Simulation summary

DFT-HSE06 predicts that N_O in amorphous In-Zn oxide (In:Zn = 1:3) (at an O site with original bond lengths of 1.98, 2.03 and 2.04 Å (Zn–O) and 2.06 Å (In–O)) (remark: a learned potential made the glass; not checked against measurements, and a related check on crystals missed; a single hole may be bound too weakly; one site in one model) has an effective electron correlation energy (U) of -0.17 eV. r2SCAN+rVV10 predicts that the reaction O-H* + SiCl4 → O-SiCl3* + HCl (first ligand exchange) on hydroxylated α-Al2O3(0001), with 15.3 bridging OH per nm² (1.37 nm² cell) has a ΔE_ZPE of the intrinsic activation barrier (adsorbed state → TS) of -0.02 eV, a zero-point vibrational energy (ZPVE) correction to the TS energy, relative to the separated reactants of -0.01 eV, a ZPE correction to the adsorption energy of the unreacted adsorbed state of 0.01 eV and a ZPE correction to the reaction energy, separated reactants → separated products of -0.13 eV. DFT-r2SCAN gives an O atom (bonded to 1 In and 2 Ga at 1.86 to 2.18 Å) in amorphous In-Ga-O with In:Ga = 1:1 (defect-free quenched configuration #4) (remark: such values missed their lab check; a learned potential made the glass) a ¹⁷O C_Q of 6.64 MHz and a quadrupolar asymmetry of 0.06. LAK on r2SCAN geometries gives a Zn atom (bonded to 4 O; 3.49 Å from the defect) at an O vacancy holding one H (charge +1; as H on metal; the missing O was bonded to 3 In and 1 Ga; nearest metals Ga at 1.9 Å, In at 2.3 Å, In at 2.4 Å, In at 2.5 Å and In at 3.0 Å) in amorphous InGaZnO4 of low density (5.53 g/cm³) (remark: such values missed their lab check; a learned potential made the glass) a ⁶⁷Zn NQCC (C_Q) of -25.0 MHz. HSE06 ΔSCF on r2SCAN geometries predicts that an O atom (of a hydroxyl; neighbours Zn at 1.97 Å (which has 4 O), Ga at 2.18 Å (5 O), In at 2.26 Å (6 O); H at 1.009 Å; 1.01 Å from the defect) at interstitial H (charge -1; as a hydroxyl; nearest metals Ga at 2.4 Å, Zn at 2.5 Å, Zn at 2.5 Å, In at 2.5 Å and Zn at 2.6 Å) in amorphous phase of In-Ga-Zn-O with 2:1:3 cation stoichiometry (remark: a learned potential made the glass; it may ionize in a larger cell; metals trap two of the electrons, and in HSE06 such forms are almost never as stable as charge +1; includes a lasting rearrangement of the glass; without the cell's charged background, about 0.2 eV higher per unit of positive charge) has an oxygen 1s core-level binding energy minus its mean value in the film without defects of 0.91 eV. HSE06//r2SCAN+rVV10 predicts that the reaction OH(surface) + HF(g) → F(surface) + H2O(g) on Si0.5Ge0.5(100), with OH on each dimer's Si and H on its Ge, on alternate sides of the row, after replacing 2.4 OH per nm² by F (1.23 nm² slab cell) (remark: r2SCAN+rVV10 missed its lab check on metals; one random arrangement of the alloy) has a ΔE_r averaged over coverage from 0 to this value of -0.41 eV and a mean energy change of the reaction on going from 1.6 nm⁻² to this coverage of -0.41 eV. DFT-r2SCAN predicts that a Cl_{C}-C_{Si} pair in 4H-silicon carbide (4H polytype, charge +1, on the C site with 4 Si at 1.88 to 1.90 Å and the Si site with 4 C at 1.88 to 1.89 Å, atom: Cl with 3 Si at 2.24 Å and 1 C at 2.65 Å, part of the defect) has a Cl Bader charge q (ground state) of -0.88 e. DFT-HSE06 gives the point defect Re_{i} in silicon (Si) (lowest formation energy configuration for each q) a formation energy relative to the unstrained crystal at -1.5% hydrostatic volume strain, defect charge 0 of 2 meV, a formation energy relative to the unstrained crystal at +1.5% hydrostatic volume strain, defect charge 0 of 0 meV, a change in defect formation energy at -2% biaxial strain in the (001) plane for charge state 0 of -12 meV, a change in defect formation energy at +2% biaxial strain in the (001) plane for charge state 0 of -7 meV, a ΔE_f (q = 0) at -1% strain under uniaxial stress along [110] of -4 meV and a ΔE_f (q = 0) at +1% strain under uniaxial stress along [110] of -4 meV. rev-vdW-DF2 predicts that MoCl5* → MoCl4* + Cl* on Mo(110) precovered with 14.3 Zn/nm² (slab cell with a surface area of 1.12 nm²) (remark: this method missed its lab check on clean surfaces' barriers) has an activation barrier relative to the adsorbed reactant of 0.15 eV and a transition-state energy referenced to the vapour-phase reactant of -2.60 eV. RPBE//rev-vdW-DF2 predicts that CH2CC adsorbed on CN-precovered Ru(0001) with 3.9 CN per nm² (slab cell with a surface area of 1.02 nm²) (remark: the same calculation in rev-vdW-DF2 missed its lab check on clean surfaces; the layer rearranges into a higher form than its reference, and a lower one may exist) has a formation energy referenced to gas-phase CH4 and H2 of 4.56 eV and a weakening of adsorption relative to the clean surface (positive if weaker) of 0.51 eV. ωB97M-V//ωB97X-D3(BJ) predicts that the gas-phase DI channel e⁻ + MnBr(CO)4 → 2e⁻ + Mn(CO)4⁺ + Br (remark: not checked against measurements; far from the other functionals; a ground state's spin is unsure) has an E_th (thermochemical, 0 K) of 9.91 eV. r2SCAN+rVV10 predicts that rutile TiO2 with 1 Zn for Ti and 1 W for Ti in 8 formula units (lowest arrangement found, stress-free, space group Cm) (remark: not checked against measurements; functionals give different space groups) has a ⟨Ti–X⟩ bond length of 1.943 Å, a shortest Ti–ligand distance of 1.815 Å, an effective number of nearest neighbors around Ti of 5.6, a max. Ti displacement from ideal site of 0.16 Å, a ⟨W–X⟩ bond length of 1.902 Å and a shortest W–ligand distance of 1.805 Å.